Within AM05, ZnPd2CaSr [Imm2] is found to have a cell volume per atom of 21.9 Å³ per atom.

Within BEEF-vdW, SnLi2MgSSe3 [Cm] is found to have a formation energy of -1.02 eV atom⁻¹.

HfTiS4 [Imma] was studied in PET-OMAD-S (machine-learned potential) (remark: doubtful: the cell and its end members may not have kept one structure), where its ΔH_mix relative to TiS2 (Fd-3m) and HfS2 (Fd-3m) equals 14.19 meV per atom.

PtHfBa2O6 [Fm-3m] was studied in WC (remark: doubtful: it includes the strain energy of another functional's geometry), where its formation energy equals -2.54 eV atom⁻¹.

Sn2Au2LaBa [P-3m1] (uniaxial strain ε = +1.5% along [0001]) was studied in r2SCAN, where its mean density of states in a window of roughly ±0.2 eV centred on EF equals 0.661 states/eV per atom, its E(ε) − E(0) equals 0.976 meV per atom and its uniaxial stress (tension positive) equals 0.479 GPa.

Within HSE06, Hg4Se3S [Amm2] is found to have a cell volume per atom of 30.2 Å³ per atom.

In3MgBa2 [Cm] (biaxially strained by -1.5% in the (001) plane) was studied in PBEsol, where its cell volume per atom equals 31.0 Å³ per atom.

Au2Nb [I4/mmm] was studied in PBEsol (remark: doubtful: the cell is unstable against strain in DFT), where its C11 equals 187.8 GPa, its C12 equals 228.9 GPa, its C13 equals 171.9 GPa, its C33 equals 283.2 GPa and its C44 equals 98.42 GPa.

cubic double perovskite NiIrSr2O6 was studied in r2SCAN, where its net spin moment equals 0.50 μB/atom.

Within SevenNet-0 (machine-learned potential), AlPdYSi2 [I-4m2] (remark: without LO-TO splitting) is found to have a maximum zone-center phonon frequency (no LO-TO splitting) of 436 cm^-1.

Within PET-MAD-S 1.6 (machine-learned potential), AlInZnZr [Pmmm] is found to have a bulk elastic modulus of 89 GPa.

Al4YIn [P-3m1] was studied in PET-OMat-S (machine-learned potential), where its cell volume per atom equals 20.3 Å³ per atom.

WTiZrSi6 [P2] was studied in PET-OMAD-S (machine-learned potential), where its cell volume per atom equals 14.4 Å³ per atom.

Sn6Si3Ge [R3m] was studied in MACE-MPA-0 (machine-learned potential), where its lowest zone-center optical phonon frequency (negative if imaginary) equals 25.81 cm^-1.

Within AM05, ScMg4Sr [F-43m] (uniaxial strain ε = +0.8% along [110]) is found to have a cell volume per atom of 26.6 Å³ per atom.

AlAu4Ti [Cmmm] was studied in PBEsol, where its bulk elastic modulus equals 170 GPa.

Within PET-OMat-S (machine-learned potential), V2ZrCN2 [Imm2] is found to have a formation energy of -1.01 eV atom⁻¹.

Within r2SCAN, scandium chloride (ScCl3) [Pm-3m] is found to have a lowest zone-center optical phonon frequency (negative if imaginary) of 79.96 cm^-1, a mean electronic dielectric constant ε∞ of 3.279, a direction-averaged n(0) of 1.811 and a birefringence Δn (ne − no) of 0.000.

Within PBEsol, Nb2AgB6 [P6/mmm] is found to have a lowest zone-center optical phonon frequency (negative if imaginary) of 58.88 cm^-1.

SnAl3Pd2 [Pn-3m] was studied in vdW-DF-cx, where its mean density of states in a window of roughly ±0.4 eV centred on EF equals 0.347 states/eV per atom.

Ta2NbRe [Fm-3m] was studied in r2SCAN, where its density equals 15.76 g/cc, its ⟨dNN⟩ equals 2.799 Å, its unit cell dimension a equals 6.465 Å and its mean Re-site bond distance (CN = 8) equals 2.799 Å.

Zn2CdMgTe4 [Amm2] was studied in HSE06, where its calculated direct gap Eg,dir equals 2.086 eV.

Sc3Ru2Si [P4/mmm] was studied in optPBE-vdW, where its cell volume per atom equals 17.0 Å³ per atom.

indium tantalate (InTaO4) [F-43m] was studied in HSE06 (remark: doubtful: it includes the strain energy of another functional's geometry), where its formation energy equals -2.26 eV atom⁻¹.